DFT results

* Sn4GeS10 [R-3m]: r²SCAN+rVV10 vacuum level difference across the freestanding monolayer 0.00 eV